| Formula | Symmetry | Method | Result |
|---|---|---|---|
| HfIrPtZn | F-43m | r2SCAN | spectral reflectance R(λ) at 450 nm 36 %; spectral reflectance R(λ) at 550 nm 39 %; spectral reflectance R(λ) at 633 nm 54 %; spectral reflectance R(λ) at 650 nm 55 % |
| Sn5 Y1 | #59 | r2SCAN | hyperbolic window width 0.00 eV; avg. Im ε_inter for λ from 800 to 2500 nm 77 |
| As2 Ba3 Pd1 | #62 | r²SCAN+rVV10 | Ba 5p orbital occupancy per atom 6.0; occupied Ba 5p band center relative to the valence band maximum -13.65 eV; Pd 4d orbital occupancy per atom 9.6; occupied Pd 4d band center relative to the valence band maximum -2.53 eV; As 4s orbital occupancy per atom 1.8; occupied As 4s band center relative to the valence band maximum -9.74 eV |
| Au3 Ba1 In1 | #63 | r2SCAN | calculated E_gap with SO coupling 0.00 eV |
| Fe1 Pt1 Te4 | #10 | r²SCAN+rVV10 | largest local spin moment inside an integration sphere 2.25 Bohr magnetons |
| CaMgAuIn | Cmc21 | r2SCAN | average Bader volume per Ca atom 15.2 Å^3; average Bader volume per Mg atom 8.6 Å^3; average Bader volume per Au atom 36.5 Å^3; average Bader volume per In atom 33.4 Å^3 |
| Co9 Ta2 V1 | #123 | r2SCAN | real part of the relative permittivity at 633 nm 11; imaginary part of the dielectric constant at a wavelength of 633 nm 46 |
| alpha-Co2Si | - | r2SCAN | magnetic moment 0.51 Bohr magnetons per atom |